Calculated properties

crystal; space group; case; method; remark; result
amorphous In-Ga-O with In:Ga = 1:2; -; "O atom (bonded to 1 In and 2 Ga; 3.09 Å from the defect) at an O vacancy (charge +2; the missing O was bonded to 1 In and 2 Ga; nearest metals Ga at 2.1 Å, In at 2.1 Å, Ga at 2.2 Å, Ga at 2.6 Å and Ga at 3.4 Å)"; r2SCAN meta-GGA; "such values missed their lab check; a learned potential made the glass"; "¹⁷O quadrupole coupling C_Q (eQV_zz/h) 4.92 MHz; EFG tensor asymmetry 0.59"
clean Cu(111); -; "surface Cu atom (bonded to 9 Cu, and to 2 Co of the adsorbate; level with the adsorbate-free surface's top heavy atom) beside the adsorbed product of the step CCTBA → CO* + C11H10Co2O5* (CCTBA dissociates at its Co-C bond), coverage = 1.14/nm2"; r2SCAN+rVV10; the product may have lower forms; "min. Cu-Cu bond distance 2.46 angstrom; d_max(Cu–Cu) 2.55 angstrom; distance from Cu to the nearest Co atom of the adsorbate 2.48 angstrom; max. Cu-Co bond length (substrate-adsorbate) 2.73 angstrom"
Ru(0001)-p(2×2)-O (θ = 1/4, hcp sites); -; "W atom (in Cl4W; bonded to 4 Cl, and to O and 2 Ru of the surface) of reacted WCl6 (split into Cl4W (on O and Ru) and 2 × Cl (on Ru)), coverage = 0.99/nm2"; RPBE ΔSCF on r2SCAN+rVV10 geometries; "its lab check passed, but had no case like this; its calibration, in a metal, may not carry over; other products may be lower; less sure for a transition metal in a compound"; W 4f7/2 binding energy (referenced to the Fermi level, calibrated to one measured line) 32.76 eV
IrCl on Al/Ir-terminated IrAl(110) in the presence of preadsorbed iodine (3.9 × 10¹⁴ atoms/cm²); -; A = 1.02 nm²; r2SCAN+rVV10//rev-vdW-DF2; the same calculation in rev-vdW-DF2 missed its lab check on clean surfaces; "E_form (ref. Ir(s), HCl(g), H2(g)) 0.43 eV; shift in adsorption energy vs. the clean surface (positive if weaker) 0.32 eV"
the reaction MoO2Br2* → MoO2Br* + Br* on Si-terminated tetragonal MoSi2(112) precovered with 4.0 N(CH3)2 per nm²; -; 1.24 nm² cell; r2SCAN+rVV10//rev-vdW-DF2; "the same calculation in rev-vdW-DF2 missed its lab check on clean surfaces' barriers; the saddle has no imaginary mode on a rigid slab; the surface itself rearranges"; coverage-induced shift of the transition-state energy from its clean-surface value, both relative to the gas phase 0.57 eV
zircon-type ZrSiO4; -; La substitutional on Zr next to a vacancy on the O sublattice, charge -2, spin 1/2, about Cs symmetry, nucleus: O with 1 Si at 1.72 Å and 2 Zr at 2.08 to 2.21 Å, 4.37 Å from the atom with the most spin, mean of 2 alike; r2SCAN on HSE06 geometries; the sign means little, as η is near 1; ¹⁷O quadrupolar coupling constant C_Q 2.10 MHz
ZrS2(1L)/Ga2Se3(1L) stack (polar Ga2Se3, α-In2Se3 prototype); -; 1×1 on 1×1 supercell, polar layer strained to match, polarization pointing away from ZrS2, which sits on the sixfold-coordinated side; optB86b-vdW; not checked against measurements; V(top vacuum) − V(bottom vacuum) -1.251 V
wurtzite gallium(III) nitride; P63mc; Pb substitutional on Ga, charge state -1, free-carrier scattering neglected, defect concentration 1 × 10²⁰ cm⁻³, directionally averaged; PBEsol (partly with r2SCAN force constants) + T-matrix and Boltzmann transport; the same calculation in r2SCAN missed its lab check on dopants that give free carriers; phonon thermal conductivity at 300 K with the defect's mass mismatch but unchanged force constants 101 W/(m·K)
monoclinic zirconium oxide; P21/c; Ti substitutional on Zr, spin magnetic moments of 1 and 2 μB in charge states -1 and -2, respectively; DD-r2SCAN; "the host also self-traps holes; such values missed their lab check"; photon energy of vertical emission on hole capture at charge -2, if radiative 4.53 eV
H elimination from adsorbed SiH3F to adsorbed SiH2F on Si-terminated ZrSi2(021) (lattice axes c < a < b); -; -; RPBE//rev-vdW-DF2; not checked against measurements; reaction energy relative to isolated adsorbed species, without coadsorbate interactions -1.02 eV
cubic yttrium(III) oxide; Ia-3; Ge substitutional on Y next to an interstitial H atom, charge +1, spin 1/2, on the Y site with 6 O at a mean 2.28 Å, about C1 symmetry, nucleus: Ge with 3 O at 1.81 to 1.85 Å, part of the defect and with the most spin; HSE06 hybrid DFT; "this charge is never the stable one; the isotropic part lacks core polarization"; "⁷³Ge Fermi contact hyperfine interaction -607 MHz; ⁷³Ge dipolar hyperfine constant T (A∥ = a_iso + 2T) -18.2 MHz"
Ru(EtCp)2 adsorbed on Al-terminated RuAl(100) precovered with 1.9 (EtCp) per nm²; -; A = 1.61 nm²; r2SCAN+rVV10//rev-vdW-DF2; "the same calculation in rev-vdW-DF2 missed its lab check on clean surfaces; the layer has a lower arrangement that the search missed"; "adsorption energy, with more negative values meaning stronger binding -0.94 eV; shift in adsorption energy vs. the clean surface (positive if weaker) -0.15 eV"
vacant N site close to the coherent, pseudomorphic Al0.25Ga0.75N/GaN(0001) interface; -; 1.0 Å into the Al0.25Ga0.75N from interface 1, the Ga face, (0001), of GaN against Al0.25Ga0.75N; TASK; "one site in one model; a metastable level in HSE06; the same calculation in HSE06 missed its lab check"; Fermi level position above the GaN VBM where the stable charge state changes between +3 and +2 0.08 eV
bare (0001) face of beta-Si3N4; -; "surface N atom (bonded to 2 Si, and to C of the adsorbate; 0.3 Å below the adsorbate-free surface's top heavy atom; one of 2 alike) beside reacted hexafluoroacetylacetone (enol) (split into C5HF6O2 (on N and Si) and H (on N)), coverage = 0.67/nm2"; r2SCAN ΔSCF on r2SCAN+rVV10 geometries; "its lab check passed, but had no case like this; the surface is metastable, as it has a lower form; other products may be lower"; "E_B(N 1s) (adsorbate-free surface E_vac = 0, calibrated to one experimental line) 403.26 eV; nitrogen 1s core-electron binding energy shift (ΔCEBE) from the same level in the substrate 0.62 eV; N 1s BE shift from the substrate line (initial-state part only) 0.33 eV; N 1s core-level shift from the substrate line (final-state part only) 0.29 eV"
CH3OH adsorbed on the Mo(110) surface precovered with 6.2 × 10^14 O atoms/cm²; -; A = 1.12 nm²; RPBE//rev-vdW-DF2; the same calculation in rev-vdW-DF2 missed its lab check on clean surfaces; "adsorption energy, with more negative values meaning stronger binding -0.21 eV; shift in adsorption energy vs. the clean surface (positive if weaker) 0.06 eV"
triclinic ordered GeSe0.75S0.25; P-1; W substitutional on Ge, ordered alloy, 2i site coordinated by 1 S and 2 Se, mean distance 2.53 Å; r2SCAN+rVV10 with HSE06 band edges; "spin-orbit coupling matters here, and is left out; less sure for a partly filled d or f shell; a charge may not be stable"; "charge-state transition level (+1/0) referenced to the VBM 0.61 eV; charge-state transition level (+1/0) under the CBM 0.85 eV; charge-state transition level (0/-1) referenced to the VBM 0.84 eV; charge-state transition level (0/-1) under the CBM 0.62 eV"
α-aluminium oxide; -; interstitial Fe atom, total magnetic moment 0 μB for q = +2 and 1 μB for q = +1, metastable configuration at q = +1; HISS; "the spin is unsure; a lower electronic state was found; such barriers missed their lab check, and real ones can be far lower"; "Marcus barrier for electron capture in charge state +2 0.66 eV; nonradiative hole capture barrier in the Marcus approximation, charge state +1 before capture 2.18 eV"
HfO2; -; recoiling Hf atom, monoclinic baddeleyite structure, axes a < b < c, β = 99°, bonded to 7 O, 192-atom cell at 0 K, kicked about 3° off [-100], 46° from pointing at a bonded neighbour, on a line that passes 0.9 Å from the O atom 3.4 Å ahead, one trajectory after a recoil of 46.9 eV; RPBE on r2SCAN geometries; not checked against measurements; stored energy E_stored of the displacement damage after structural relaxation 11.78 eV
SiH3(NiPr2) adsorbed on bare rutile TiO2(110); -; coverage 0.87 per nm², intact; ωB97M-V//r2SCAN+rVV10; "not checked against measurements; depends on the slab's thickness; at best metastable, as a reacted form is lower in r2SCAN+rVV10"; E_ad (negative values indicate attraction to the surface) -1.06 eV
amorphous InGaZnO_x (In/Ga/Zn molar ratio 1/3/2); -; "Zn atom (with a share of the trapped electrons; neighbours O at 2.03, 2.10 and 2.16 Å; nearest metal Ga at 2.45 Å; 1.16 Å from the defect) at an O vacancy (charge 0; the missing O was bonded to 1 Ga and 3 Zn; nearest metals Zn at 1.2 Å, Ga at 1.4 Å, Zn at 3.0 Å, Zn at 3.2 Å and Ga at 3.2 Å)"; HSE06 on r2SCAN geometries; "such values missed their lab check; a learned potential made the glass; includes a lasting rearrangement of the glass"; "⁶⁷Zn NQCC (C_Q) -25.0 MHz; EFG tensor asymmetry 0.62"
amorphous In-Zn oxide (In:Zn = 1:1); -; O atom (neighbours Zn at 1.90 Å (which has 4 O), Zn at 1.98 Å (4 O), Zn at 2.00 Å (4 O), In at 2.13 Å (5 O)), defect-free, quenched sample 7; LAK ΔSCF on r2SCAN geometries; "not checked against measurements; a learned potential made the glass"; O 1s binding energy relative to the average for oxygen in the defect-free film 0.04 eV
non-crystalline Zn2SiO4; -; reaction Zn-O + HCl → Zn-Cl + H-O of one molecule with one Zn-O bond, a single bond of length 2.04 Å selected for low TS energy, target Zn bound to 5 O, departing O bound to 1 Si plus 2 Zn at 104° and 125° from the bond; r2SCAN on r2SCAN+rVV10 geometries; "the same calculation in r2SCAN+rVV10 missed its lab check on reaction energies; a learned potential made the glass; other bonds change too; the search is unsure in glasses with a metal; the molecule falls apart with no barrier; includes a settling of the glass itself"; energy change on reaction, starting from the free gas and the gas-free glass (negative when favoured) -1.39 eV
gaseous ClO2; -; name: chlorine dioxide; binary-encounter-Bethe (BEB) theory on G0W0 levels//ωB97X-D3(BJ); not checked against measurements; "total electron-impact ionization cross section at 100 eV 5.87 Å²; total electron-impact ionization cross section at 200 eV 5.03 Å²; total electron-impact ionization cross section at 500 eV 3.13 Å²; total electron-impact ionization cross section at 1000 eV 1.94 Å²"
cubic iridium (Ir); Fm-3m; Ar randomly substituted for Ir, concentration of 2.9 per 100 host sites; DFT (PBEsol); -; "typical Ar–Ar nearest-neighbor distance 4.49 angstrom; typical nearest-neighbor distance from Ar to Ir 2.74 angstrom; typical Ir–Ir nearest-neighbor distance 2.67 angstrom"